Calculated properties

crystal; case; functional; remark; nuclear quadrupole coupling constant C_Q of ¹⁷O [MHz]
melt-quenched amorphous InGaZnO4 (quench rate 270 K/ps); O atom (bonded to 3 In and 1 Ga at 1.89 to 2.35 Å), non-defective cell, melt-quench realization 1; r²SCAN with semicore states; "such values missed their lab check; a learned potential made the glass"; 1.94